1. Nb2SiTe4 (P-1): r²SCAN+rVV10 K/μ 1.46, compressional wave velocity 3.42 km s⁻¹, shear-wave speed cs 2.05 km s⁻¹, average acoustic velocity 2.26 km s⁻¹, T_Debye 228 K, minimum lattice thermal conductivity κ_min 0.48 W m⁻¹ K⁻¹
2. Sc2MnGe2 (C2/m): r²SCAN heat of formation -0.7 eV/atom
3. PdSiSeS2 (C2/m): r²SCAN+rVV10 m*_DOS (electrons) 1.1 m₀, effective density of states in the conduction band at room temperature 2.9e+19 cm⁻³, energy separation to the next conduction band 0.25 eV, hole effective mass 2.1 m₀, density of states effective mass of holes 2.7 m₀, effective density of states in the valence band at room temperature 1.1e+20 cm⁻³
4. Sc5Mg2Cu2Ag (P4/mbm): r²SCAN 3d-projected local density of states at the Fermi level per eV per scandium atom 1.30, 3d-projected local density of states at the Fermi level per eV per copper atom 0.074, 4d-projected local density of states at the Fermi level per eV per silver atom 0.053
5. C17H11BCl2F2N2O2 (P-1): HSE calculated lowest direct bandgap 2.23 eV, calculated band gap with SOC 2.21 eV
6. PbNb2O6 (R3): r²SCAN shifted to the HSE06 gap long-wavelength refractive index 2.28, electronic part of the relative permittivity (εel) 5.18, real part of the complex refractive index at 589 nm 2.35, long-wavelength birefringence 0.062, Δn at 589 nm 0.067, νd 22 [experiment: PbNb2O6 (phase not stated): refractive index 2.6 (at 671 nm, greatest principal value)]
7. Mn2RuSi (F-43m): r²SCAN reflectance dip wavelength 570 nm, reflectivity at the dip 47 %
8. YFe2Ga2B (P4/mmm): r²SCAN ρ × λ (worst axis) 39.2 ×10⁻¹⁶ Ω m²
9. Sc2CBi (P63/mmc): r²SCAN elastic constant C11 192 GPa, elastic constant C12 68.5 GPa, elastic constant C13 46.6 GPa, elastic constant C33 170 GPa, elastic constant C44 42.6 GPa
10. BaSiH6 (R-3m): r²SCAN nearest-neighbour bond length d(Si–H) 1.59 Å, nearest-neighbour bond length d(Ba–H) 2.71 Å
11. Cr4Ni (Fmmm): r²SCAN mean atoms-in-molecules (AIM) charge on Cr 0.13 e, mean atoms-in-molecules (AIM) charge on Ni -0.53 e
12. Mg3Cu2 (P4/mbm): r²SCAN nearest-neighbour spacing d(Cu–Cu) 2.60 Å, nearest-neighbour bond length d(Mg–Cu) 2.67 Å